Relaxed structures from a DFT study of SiH2Cl2 adsorbed on β-Si3N4(0001) with 6.0 Si-H and 6.0 NH per nm²

They can include metastable forms and reference structures, such as a clean host or a free molecule. Learned potentials proposed many of the starting structures, and made any amorphous part.

A slab (Cl2H38N60Si46), relaxed in r2SCAN+rVV10 with the first 60 atoms held:
146
Lattice="13.1581 0 0 -6.5791 11.3953 0 0 0 29" pbc="T T F"
H 10.907 0.976 5
H 6.859 1.361 5
H 1.971 1.461 5
H 4.328 4.775 5
H 0.28 5.159 5
H 8.55 5.26 5
H -2.251 8.573 5
H 6.859 8.957 5
H 1.971 9.058 5
H 4.546 1.866 5.36
H -0.657 2.727 5.36
H 9.268 3.005 5.359
H -2.033 5.664 5.36
H 5.922 6.525 5.36
H 2.689 6.803 5.359
H 4.546 9.463 5.36
H -0.657 10.323 5.36
H -3.89 10.602 5.359
N 8.772 0 6.197
Si 10.487 0.212 6.197
Si 7.731 1.379 6.197
Si 1.52 2.207 6.197
N -0.203 2.392 6.197
N 4.609 2.426 6.197
N 8.752 2.779 6.197
N 2.193 3.798 6.197
Si 3.908 4.011 6.197
Si 1.152 5.177 6.197
Si 8.099 6.006 6.197
N -1.97 6.225 6.197
N 6.376 6.191 6.197
N 2.173 6.577 6.197
N -4.386 7.597 6.197
Si -2.672 7.809 6.197
Si 7.731 8.975 6.197
Si 1.52 9.804 6.197
N -0.203 9.989 6.197
N 4.609 10.023 6.197
N -4.406 10.375 6.197
N 4.386 0 7.649
N 10.985 1.02 7.649
N 1.97 1.372 7.649
N 6.782 1.406 7.649
Si 5.059 1.591 7.649
Si -1.152 2.42 7.649
Si 9.251 3.586 7.649
N -2.193 3.799 7.649
N 4.406 4.818 7.649
N 0.203 5.205 7.649
N 8.549 5.171 7.649
Si -1.52 5.389 7.649
Si 5.427 6.218 7.649
Si 2.672 7.384 7.649
N 4.386 7.597 7.649
N -2.173 8.617 7.649
N 1.97 8.969 7.649
N 6.782 9.003 7.649
Si 5.059 9.188 7.649
Si -1.152 10.017 7.649
Si -3.908 11.183 7.649
N 8.772 0 9.112
Si 10.488 0.201 9.094
Si 7.739 1.386 9.093
Si 1.509 2.211 9.094
N -0.219 2.393 9.104
N 4.617 2.413 9.103
N 8.76 2.791 9.103
N 2.193 3.799 9.111
Si 3.909 4 9.093
Si 1.16 5.184 9.094
Si 8.088 6.01 9.093
N -1.964 6.211 9.104
N 6.361 6.191 9.103
N 2.181 6.589 9.103
N -4.386 7.597 9.111
Si -2.669 7.799 9.094
Si 7.74 8.983 9.095
Si 1.509 9.808 9.095
N -0.218 9.991 9.104
N 4.616 10.009 9.104
N -4.397 10.388 9.104
N 10.963 1.02 10.534
N 1.981 1.391 10.534
N 6.792 1.392 10.534
N 4.384 4.82 10.53
N 0.211 5.186 10.533
N 8.56 5.187 10.532
N -2.194 8.62 10.533
N 1.982 8.986 10.533
N 6.793 8.983 10.534
Si 5.075 1.594 10.57
Si -1.161 2.404 10.569
Si 9.242 3.601 10.568
Si -1.504 5.389 10.568
Si 5.419 6.203 10.569
Si 2.664 7.398 10.569
Si 5.078 9.186 10.568
Si -1.161 10.004 10.568
Si -3.916 11.199 10.569
N 4.386 0.003 10.683
N 10.964 3.797 10.685
N 4.387 7.596 10.683
Si 10.48 0.249 12.007
Si 7.706 1.339 12.002
Si 1.558 2.195 12.009
N -0.147 2.36 11.954
N 4.602 2.497 11.954
N 8.702 2.737 11.954
Si 3.885 4.056 12.001
Si 1.118 5.148 12.008
Si 8.145 6.003 12.003
N 6.438 6.162 11.952
N -1.976 6.291 11.951
N 2.119 6.539 11.952
Si -2.681 7.854 12.008
Si 7.701 8.949 12.009
Si 1.562 9.789 12.008
N -0.143 9.964 11.952
N 4.609 10.085 11.954
N -4.46 10.342 11.953
N 2.186 3.797 12.155
N -4.384 7.602 12.156
N 2.198 11.39 12.157
H 4.522 1.94 12.796
H -0.602 2.681 12.798
H 9.263 2.924 12.776
H -2.014 5.741 12.8
H 5.992 6.499 12.797
H 2.628 6.769 12.796
H 4.564 9.531 12.799
H -0.601 10.276 12.799
H -3.962 10.584 12.8
H 10.945 1.039 13.169
H 6.789 1.347 13.167
H 2.008 1.397 13.171
H 4.345 4.863 13.152
H 0.201 5.162 13.169
H 8.604 5.2 13.162
H -2.209 8.638 13.17
H 2.005 8.989 13.171
H 6.786 8.959 13.172
H 6.544 3.817 13.459
Si 6.498 3.845 14.919
Cl 6.273 5.789 15.542
Cl 4.888 2.739 15.551
H 7.705 3.302 15.57

A slab (Cl2H38N60Si46), relaxed in r2SCAN+rVV10 with the first 60 atoms held:
146
Lattice="13.1581 0 0 -6.5791 11.3953 0 0 0 29" pbc="T T F"
H 10.907 0.976 5
H 6.859 1.361 5
H 1.971 1.461 5
H 4.328 4.775 5
H 0.28 5.159 5
H 8.55 5.26 5
H -2.251 8.573 5
H 6.859 8.957 5
H 1.971 9.058 5
H 4.546 1.866 5.36
H -0.657 2.727 5.36
H 9.268 3.005 5.359
H -2.033 5.664 5.36
H 5.922 6.525 5.36
H 2.689 6.803 5.359
H 4.546 9.463 5.36
H -0.657 10.323 5.36
H -3.89 10.602 5.359
N 8.772 0 6.197
Si 10.487 0.212 6.197
Si 7.731 1.379 6.197
Si 1.52 2.207 6.197
N -0.203 2.392 6.197
N 4.609 2.426 6.197
N 8.752 2.779 6.197
N 2.193 3.798 6.197
Si 3.908 4.011 6.197
Si 1.152 5.177 6.197
Si 8.099 6.006 6.197
N -1.97 6.225 6.197
N 6.376 6.191 6.197
N 2.173 6.577 6.197
N -4.386 7.597 6.197
Si -2.672 7.809 6.197
Si 7.731 8.975 6.197
Si 1.52 9.804 6.197
N -0.203 9.989 6.197
N 4.609 10.023 6.197
N -4.406 10.375 6.197
N 4.386 0 7.649
N 10.985 1.02 7.649
N 1.97 1.372 7.649
N 6.782 1.406 7.649
Si 5.059 1.591 7.649
Si -1.152 2.42 7.649
Si 9.251 3.586 7.649
N -2.193 3.799 7.649
N 4.406 4.818 7.649
N 0.203 5.205 7.649
N 8.549 5.171 7.649
Si -1.52 5.389 7.649
Si 5.427 6.218 7.649
Si 2.672 7.384 7.649
N 4.386 7.597 7.649
N -2.173 8.617 7.649
N 1.97 8.969 7.649
N 6.782 9.003 7.649
Si 5.059 9.188 7.649
Si -1.152 10.017 7.649
Si -3.908 11.183 7.649
N 8.772 0 9.112
Si 10.488 0.201 9.094
Si 7.739 1.386 9.095
Si 1.509 2.212 9.093
N -0.218 2.393 9.103
N 4.616 2.413 9.104
N 8.76 2.791 9.104
N 2.193 3.799 9.111
Si 3.91 3.999 9.094
Si 1.161 5.184 9.094
Si 8.088 6.01 9.094
N -1.963 6.211 9.103
N 6.361 6.192 9.104
N 2.181 6.59 9.104
N -4.386 7.598 9.112
Si -2.669 7.799 9.094
Si 7.739 8.983 9.095
Si 1.509 9.808 9.094
N -0.219 9.99 9.103
N 4.616 10.01 9.104
N -4.398 10.389 9.103
N 10.964 1.021 10.534
N 1.981 1.39 10.532
N 6.792 1.388 10.534
N 4.384 4.819 10.533
N 0.213 5.186 10.533
N 8.562 5.189 10.533
N -2.193 8.617 10.533
N 1.98 8.987 10.534
N 6.793 8.986 10.535
Si 5.076 1.591 10.57
Si -1.161 2.405 10.567
Si 9.242 3.602 10.568
Si -1.502 5.388 10.567
Si 5.418 6.203 10.568
Si 2.663 7.401 10.568
Si 5.077 9.188 10.569
Si -1.161 10.003 10.568
Si -3.915 11.197 10.569
N 4.386 0 10.682
N -2.193 3.798 10.682
N 4.386 7.597 10.684
Si 10.475 0.254 12.007
Si 7.7 1.35 12.009
Si 1.562 2.2 12.002
N -0.144 2.365 11.952
N 4.604 2.491 11.955
N 8.699 2.743 11.952
Si 3.898 4.052 12.008
Si 1.122 5.148 12.007
Si 8.141 5.997 12.007
N 6.436 6.163 11.952
N -1.975 6.287 11.951
N 2.118 6.542 11.953
Si -2.68 7.849 12.007
Si 7.704 8.947 12.008
Si 1.56 9.795 12.008
N -0.145 9.965 11.953
N 4.604 10.088 11.953
N -4.457 10.34 11.954
N 8.772 0.001 12.16
N 2.194 3.8 12.157
N -4.384 7.598 12.159
H 4.556 1.936 12.801
H -0.597 2.703 12.791
H 9.203 2.98 12.797
H -2.025 5.732 12.795
H 5.98 6.486 12.795
H 2.628 6.773 12.795
H 4.545 9.529 12.794
H -0.594 10.326 12.786
H -3.92 10.551 12.786
H 10.947 1.04 13.17
H 2.006 1.394 13.162
H 6.785 1.365 13.171
H 4.367 4.852 13.161
H 0.207 5.159 13.171
H 8.586 5.196 13.17
H -2.204 8.629 13.169
H 2.008 8.994 13.169
H 6.787 8.959 13.171
Cl -2.382 11.159 14.854
Cl 3.557 2.969 15.546
H 1.642 0.812 15.666
Si 3.059 1.044 15.985
H 3.379 0.783 17.399

A slab (Cl2H38N60Si46), relaxed in r2SCAN+rVV10 with the first 60 atoms held:
146
Lattice="13.1581 0 0 -6.5791 11.3953 0 0 0 29" pbc="T T F"
H 10.907 0.976 5
H 6.859 1.361 5
H 1.971 1.461 5
H 4.328 4.775 5
H 0.28 5.159 5
H 8.55 5.26 5
H -2.251 8.573 5
H 6.859 8.957 5
H 1.971 9.058 5
H 4.546 1.866 5.36
H -0.657 2.727 5.36
H 9.268 3.005 5.359
H -2.033 5.664 5.36
H 5.922 6.525 5.36
H 2.689 6.803 5.359
H 4.546 9.463 5.36
H -0.657 10.323 5.36
H -3.89 10.602 5.359
N 8.772 0 6.197
Si 10.487 0.212 6.197
Si 7.731 1.379 6.197
Si 1.52 2.207 6.197
N -0.203 2.392 6.197
N 4.609 2.426 6.197
N 8.752 2.779 6.197
N 2.193 3.798 6.197
Si 3.908 4.011 6.197
Si 1.152 5.177 6.197
Si 8.099 6.006 6.197
N -1.97 6.225 6.197
N 6.376 6.191 6.197
N 2.173 6.577 6.197
N -4.386 7.597 6.197
Si -2.672 7.809 6.197
Si 7.731 8.975 6.197
Si 1.52 9.804 6.197
N -0.203 9.989 6.197
N 4.609 10.023 6.197
N -4.406 10.375 6.197
N 4.386 0 7.649
N 10.985 1.02 7.649
N 1.97 1.372 7.649
N 6.782 1.406 7.649
Si 5.059 1.591 7.649
Si -1.152 2.42 7.649
Si 9.251 3.586 7.649
N -2.193 3.799 7.649
N 4.406 4.818 7.649
N 0.203 5.205 7.649
N 8.549 5.171 7.649
Si -1.52 5.389 7.649
Si 5.427 6.218 7.649
Si 2.672 7.384 7.649
N 4.386 7.597 7.649
N -2.173 8.617 7.649
N 1.97 8.969 7.649
N 6.782 9.003 7.649
Si 5.059 9.188 7.649
Si -1.152 10.017 7.649
Si -3.908 11.183 7.649
N 8.772 0 9.112
Si 10.488 0.201 9.094
Si 7.739 1.386 9.094
Si 1.509 2.212 9.094
N -0.219 2.393 9.104
N 4.616 2.413 9.104
N 8.76 2.792 9.104
N 2.193 3.799 9.111
Si 3.909 4 9.095
Si 1.16 5.184 9.094
Si 8.088 6.01 9.095
N -1.963 6.211 9.104
N 6.36 6.191 9.104
N 2.181 6.589 9.104
N -4.386 7.597 9.112
Si -2.669 7.798 9.094
Si 7.74 8.982 9.091
Si 1.509 9.808 9.094
N -0.219 9.989 9.104
N 4.616 10.01 9.103
N -4.397 10.388 9.103
N 10.964 1.02 10.534
N 1.982 1.39 10.533
N 6.792 1.387 10.534
N 4.384 4.82 10.534
N 0.213 5.186 10.534
N 8.56 5.189 10.535
N -2.196 8.618 10.534
N 1.981 8.986 10.534
N 6.791 8.983 10.527
Si 5.077 1.59 10.568
Si -1.161 2.404 10.569
Si 9.242 3.601 10.569
Si -1.502 5.388 10.568
Si 5.418 6.204 10.569
Si 2.664 7.4 10.568
Si 5.075 9.188 10.569
Si -1.161 10.002 10.568
Si -3.916 11.199 10.567
N 4.386 0 10.683
N -2.193 3.798 10.684
N 4.386 7.597 10.681
Si 10.477 0.251 12.008
Si 7.702 1.347 12.007
Si 1.561 2.197 12.007
N -0.145 2.362 11.953
N 4.604 2.491 11.952
N 8.697 2.742 11.953
Si 3.897 4.052 12.008
Si 1.123 5.147 12.008
Si 8.136 5.994 12.009
N 6.432 6.166 11.953
N -1.974 6.289 11.953
N 2.121 6.54 11.953
Si -2.682 7.849 12.008
Si 7.702 8.944 11.996
Si 1.561 9.792 12.008
N -0.145 9.961 11.952
N 4.605 10.085 11.954
N -4.461 10.338 11.951
N 8.773 -0.001 12.159
N 2.193 3.798 12.159
N -4.386 7.596 12.163
H 4.556 1.936 12.796
H -0.601 2.681 12.797
H 9.214 2.967 12.793
H -2.026 5.732 12.796
H 5.972 6.496 12.793
H 2.632 6.773 12.795
H 4.523 9.518 12.789
H -0.601 10.285 12.795
H -3.957 10.572 12.796
H 6.775 8.958 13.145
H 10.943 1.047 13.166
H 2.006 1.395 13.171
H 6.785 1.361 13.169
H 4.368 4.837 13.17
H 0.206 5.161 13.17
H 8.582 5.195 13.173
H -2.212 8.635 13.171
H 2.004 8.991 13.17
Cl 4.58 7.629 14.834
H 7.351 8.125 15.446
Cl 5.91 10.632 15.493
Si 6.039 8.636 15.875
H 5.778 8.416 17.307
